Simulation summary

Formula	System	Method	Remark	Result
gas-phase reaction TaO(OH)3 → TaO(OH)2 + OH	-	ωB97M-V//PBE0-D3(BJ)	not checked against measurements	bond dissociation enthalpy at 298 K 527.0 kJ mol⁻¹; ΔG (298 K, 1 bar) 476 kJ mol⁻¹; ΔG (500 K, 1 bar) 442 kJ mol⁻¹; ΔG (700 K, 1 bar) 409 kJ mol⁻¹
gas-phase reaction Sr(dmamp)2 → Sr(dmamp) + dmamp	dmamp: 1-dimethylamino-2-methyl-2-propoxo	PBE0-D3(BJ)	not checked against measurements	bond dissociation enthalpy at 298 K 399.7 kJ mol⁻¹; entropy of reaction, ΔS_rxn (T = 298 K, P = 1 bar) 213 J/(mol K)
the gas-phase reaction GeF4(NMe3) → GeF4 + NMe3	-	PBE0-D3(BJ)	not checked against measurements	bond dissociation enthalpy at 298 K 86.1 kJ mol⁻¹; entropy of reaction, ΔS_rxn (T = 298 K, P = 1 bar) 170 J/(mol K)
gas-phase reaction Si(OMe)3(OSiH3) → Si(OMe)3 + OSiH3	-	PBE0-D3(BJ)	not checked against measurements	bond dissociation enthalpy at 298 K 567.2 kJ mol⁻¹; entropy of reaction, ΔS_rxn (T = 298 K, P = 1 bar) 175 J/(mol K)
the gas-phase reaction TiHCl3 → TiCl3 + H	-	CCSD(T)//PBE0-D3(BJ)	not checked against measurements	bond dissociation enthalpy at 298 K 220.5 kJ mol⁻¹
the gas-phase reaction Li(EtCp) → Li + EtCp	-	ωB97M(2)//PBE0-D3(BJ)	not checked against measurements	bond dissociation enthalpy at 298 K 345.7 kJ mol⁻¹
the gas-phase reaction TeF2 → TeF + F	-	ωB97M(2)//PBE0-D3(BJ)	spin-orbit coupling is treated only roughly	bond dissociation enthalpy at 298 K 358.3 kJ mol⁻¹
gas-phase reaction WF5(OSiMe3) → WF5 + OSiMe3	-	ωB97M(2)//PBE0-D3(BJ)	not checked against measurements	bond dissociation enthalpy at 298 K 460.7 kJ mol⁻¹